First-principles data

amorphous HfO2 MIM capacitor with Pt(111) electrodes, Pt atom (bonded to 9 Pt at 2.77 to 3.06 Å and 2 Hf at 2.88 to 3.15 Å; 2.9 Å from the defect's centre; 0.3 Å outside the electrode's outer plane) at H on O's site (1.9 Å into the amorphous HfO2 from the electrode's outer plane) in a stack
functional: LAK ΔSCF on r²SCAN geometries
remark: atoms' shifts narrowly missed their lab check; one small model of the interface; the stack has a lower, rebuilt form; includes a wider rearrangement of the stack; atoms move off their sites
shift in the platinum 4f binding energy from its average in the interior of the electrode in the structure without the defect: 0.07 eV